Computed values

Sr5AuP in P21/m by r²SCAN -> Sr 4d PDOS at E$_F$ (states/eV/Sr atom) 0.42, Au 5d PDOS at E$_F$ (states/eV/Au atom) 0.017, P 3p PDOS at E$_F$ (states/eV/P atom) 0.078
RhNiLaSbP in P4/nmm by r²SCAN -> P 3p PDOS at E$_F$ (states/eV/P atom) 0.13
GaZn$_3$Cu$_{12}$ in P4/mmm by r²SCAN -> Cu 3d PDOS at E$_F$ (states/eV/Cu atom) 0.087, Zn 3d PDOS at E$_F$ (states/eV/Zn atom) 0.006, Ga 4s PDOS at E$_F$ (states/eV/Ga atom) 0.078, Ga 4p PDOS at E$_F$ (states/eV/Ga atom) 0.46
Fe$_2$BaSi$_2$ in I4/mmm by r²SCAN -> Ba 5d PDOS at E$_F$ (states/eV/Ba atom) 0.17, Fe 3d PDOS at E$_F$ (states/eV/Fe atom) 0.65, Si 3p PDOS at E$_F$ (states/eV/Si atom) 0.12
AgRbCs$_2$Cl$_5$ in Cmc2$_1$ by r²SCAN+rVV10 -> Ag 4d PDOS at E$_F$ (states/eV/Ag atom) 0.98, Cl 3p PDOS at E$_F$ (states/eV/Cl atom) 0.42
AlZnAg$_2$ in Pmm2 by r²SCAN -> Ag 4d PDOS at E$_F$ (states/eV/Ag atom) 0.041, Zn 3d PDOS at E$_F$ (states/eV/Zn atom) 0.009, Al 3p PDOS at E$_F$ (states/eV/Al atom) 0.37
IrRuSi$_2$ in Cm by r²SCAN -> Ru 4d PDOS at E$_F$ (states/eV/Ru atom) 0.48, Ir 5d PDOS at E$_F$ (states/eV/Ir atom) 0.34, Si 3p PDOS at E$_F$ (states/eV/Si atom) 0.11
Hf$_2$ScTe$_4$ in C2/m by r²SCAN+rVV10 -> Sc 3d PDOS at E$_F$ (states/eV/Sc atom) 0.29, Hf 5d PDOS at E$_F$ (states/eV/Hf atom) 1.09, Te 5s PDOS at E$_F$ (states/eV/Te atom) 0.004, Te 5p PDOS at E$_F$ (states/eV/Te atom) 0.10
Mg2Ni5B2As in P4/mbm by r²SCAN -> Ni 3d PDOS at E$_F$ (states/eV/Ni atom) 0.54, B 2p PDOS at E$_F$ (states/eV/B atom) 0.39, As 4s PDOS at E$_F$ (states/eV/As atom) 0.047, As 4p PDOS at E$_F$ (states/eV/As atom) 0.28
CoK$_2$Br$_2$Cl$_4$ in C2/m by r²SCAN+U+rVV10 -> Co 3d PDOS at E$_F$ (states/eV/Co atom) 0.17, Br 4p PDOS at E$_F$ (states/eV/Br atom) 0.67, Cl 3p PDOS at E$_F$ (states/eV/Cl atom) 0.26
GaRuTa$_6$ in Pm$\bar{3}$ by r²SCAN -> Ta 5d PDOS at E$_F$ (states/eV/Ta atom) 0.61, Ru 4d PDOS at E$_F$ (states/eV/Ru atom) 0.22, Ga 4s PDOS at E$_F$ (states/eV/Ga atom) 0.030, Ga 4p PDOS at E$_F$ (states/eV/Ga atom) 0.13
Zn$_4$Au$_4$La$_3$ in Immm by r²SCAN -> La 5d PDOS at E$_F$ (states/eV/La atom) 1.29, La 4f PDOS at E$_F$ (states/eV/La atom) 0.15, Au 5d PDOS at E$_F$ (states/eV/Au atom) 0.059, Zn 3d PDOS at E$_F$ (states/eV/Zn atom) 0.009
Ga$_2$Rh$_4$NiSc in P4/mmm by r²SCAN -> Sc 3d PDOS at E$_F$ (states/eV/Sc atom) 0.10, Ni 3d PDOS at E$_F$ (states/eV/Ni atom) 0.60, Rh 4d PDOS at E$_F$ (states/eV/Rh atom) 0.29, Ga 4s PDOS at E$_F$ (states/eV/Ga atom) 0.005, Ga 4p PDOS at E$_F$ (states/eV/Ga atom) 0.065
EuCu4Al8 in I4/mmm by r²SCAN -> Eu 5d PDOS at E$_F$ (states/eV/Eu atom) 0.35, Eu 4f PDOS at E$_F$ (states/eV/Eu atom) 0.41, Cu 3d PDOS at E$_F$ (states/eV/Cu atom) 0.052, Al 3p PDOS at E$_F$ (states/eV/Al atom) 0.15
GaRu$_5$Hf$_2$B$_2$ in P4/mbm by r²SCAN -> Hf 5d PDOS at E$_F$ (states/eV/Hf atom) 0.43, Ru 4d PDOS at E$_F$ (states/eV/Ru atom) 0.83, Ga 4s PDOS at E$_F$ (states/eV/Ga atom) 0.005, Ga 4p PDOS at E$_F$ (states/eV/Ga atom) 0.18, B 2p PDOS at E$_F$ (states/eV/B atom) 0.084
Y$_3$SiS$_2$ in P$\bar{3}$m1 by r²SCAN -> Y 4d PDOS at E$_F$ (states/eV/Y atom) 0.43, Si 3p PDOS at E$_F$ (states/eV/Si atom) 0.19, S 3p PDOS at E$_F$ (states/eV/S atom) 0.070
La4CuN in Pmmn by r²SCAN -> La 5d PDOS at E$_F$ (states/eV/La atom) 0.98, La 4f PDOS at E$_F$ (states/eV/La atom) 0.080, Cu 3d PDOS at E$_F$ (states/eV/Cu atom) 0.067, N 2p PDOS at E$_F$ (states/eV/N atom) 0.085
Al$_3$CoSc$_3$Si$_2$ in P$\bar{6}$2m by r²SCAN -> Sc 3d PDOS at E$_F$ (states/eV/Sc atom) 0.47, Co 3d PDOS at E$_F$ (states/eV/Co atom) 0.51, Al 3p PDOS at E$_F$ (states/eV/Al atom) 0.14, Si 3p PDOS at E$_F$ (states/eV/Si atom) 0.073
tetragonal Ce2CoGa9Ge2 in No. 129 by r²SCAN -> Ce 5d PDOS at E$_F$ (states/eV/Ce atom) 0.41, Ce 4f PDOS at E$_F$ (states/eV/Ce atom) 1.37, Co 3d PDOS at E$_F$ (states/eV/Co atom) 0.60, Ga 4s PDOS at E$_F$ (states/eV/Ga atom) 0.034, Ga 4p PDOS at E$_F$ (states/eV/Ga atom) 0.26, Ge 4s PDOS at E$_F$ (states/eV/Ge atom) 0.033
GaZn$_2$Ir in P6$_3$/mmc by r²SCAN -> Ir 5d PDOS at E$_F$ (states/eV/Ir atom) 0.60, Zn 3d PDOS at E$_F$ (states/eV/Zn atom) 0.013, Ga 4s PDOS at E$_F$ (states/eV/Ga atom) 0.067, Ga 4p PDOS at E$_F$ (states/eV/Ga atom) 0.58
Ru2TiSi in P4/mmm by r²SCAN -> Ru 4d PDOS at E$_F$ (states/eV/Ru atom) 0.022, Ti 3d PDOS at E$_F$ (states/eV/Ti atom) 0.083, Si 3p PDOS at E$_F$ (states/eV/Si atom) 0.002
Ti2MnCo in Fm-3m by r²SCAN -> Ti 3d PDOS at E$_F$ (states/eV/Ti atom) 0.22, Mn 3d PDOS at E$_F$ (states/eV/Mn atom) 0.22, Co 3d PDOS at E$_F$ (states/eV/Co atom) 0.21
Au$_3$Sr in Pnma by r²SCAN -> Sr 4d PDOS at E$_F$ (states/eV/Sr atom) 0.29, Au 5d PDOS at E$_F$ (states/eV/Au atom) 0.059
ZnIr$_2$Si in Cmcm by r²SCAN -> Ir 5d PDOS at E$_F$ (states/eV/Ir atom) 0.66, Zn 3d PDOS at E$_F$ (states/eV/Zn atom) 0.015, Si 3p PDOS at E$_F$ (states/eV/Si atom) 0.16
GaPdLi$_2$ in F$\bar{4}$3m by r²SCAN -> Pd 4d PDOS at E$_F$ (states/eV/Pd atom) 0.25, Ga 4s PDOS at E$_F$ (states/eV/Ga atom) 0.066, Ga 4p PDOS at E$_F$ (states/eV/Ga atom) 0.82
AlGa$_3$Ti$_6$ in P2$_1$/m by r²SCAN -> Ti 3d PDOS at E$_F$ (states/eV/Ti atom) 0.70, Ga 4s PDOS at E$_F$ (states/eV/Ga atom) 0.007, Ga 4p PDOS at E$_F$ (states/eV/Ga atom) 0.12, Al 3p PDOS at E$_F$ (states/eV/Al atom) 0.052
Pu$_2$YF$_8$ in C2/m by r²SCAN+U -> Y 4d PDOS at E$_F$ (states/eV/Y atom) 0.017, Pu 6d PDOS at E$_F$ (states/eV/Pu atom) 0.033, Pu 5f PDOS at E$_F$ (states/eV/Pu atom) 3.38, F 2p PDOS at E$_F$ (states/eV/F atom) 0.015
InZn$_2$Sb$_2$ in I4/mmm by r²SCAN+rVV10 -> Zn 3d PDOS at E$_F$ (states/eV/Zn atom) 0.013, In 5s PDOS at E$_F$ (states/eV/In atom) 0.11, In 5p PDOS at E$_F$ (states/eV/In atom) 0.23, Sb 5s PDOS at E$_F$ (states/eV/Sb atom) 0.014, Sb 5p PDOS at E$_F$ (states/eV/Sb atom) 0.48
AlPdSr$_2$O$_6$ in R$\bar{3}$m by r²SCAN -> Sr 4d PDOS at E$_F$ (states/eV/Sr atom) 0.027, Pd 4d PDOS at E$_F$ (states/eV/Pd atom) 0.33, Al 3p PDOS at E$_F$ (states/eV/Al atom) 0.002, O 2p PDOS at E$_F$ (states/eV/O atom) 0.28
Sc$_4$C$_2$AsS in P$\bar{6}$m2 by r²SCAN -> Sc 3d PDOS at E$_F$ (states/eV/Sc atom) 0.091, C 2p PDOS at E$_F$ (states/eV/C atom) 0.024, As 4s PDOS at E$_F$ (states/eV/As atom) 0.007, As 4p PDOS at E$_F$ (states/eV/As atom) 0.49, S 3p PDOS at E$_F$ (states/eV/S atom) 0.002
PdCr$_2$V$_3$ in P4/mmm by r²SCAN -> V 3d PDOS at E$_F$ (states/eV/V atom) 1.04, Cr 3d PDOS at E$_F$ (states/eV/Cr atom) 0.40, Pd 4d PDOS at E$_F$ (states/eV/Pd atom) 0.39
Cu$_2$Pd$_5$Co in I4/mmm by r²SCAN -> Co 3d PDOS at E$_F$ (states/eV/Co atom) 0.46, Pd 4d PDOS at E$_F$ (states/eV/Pd atom) 0.59, Cu 3d PDOS at E$_F$ (states/eV/Cu atom) 0.13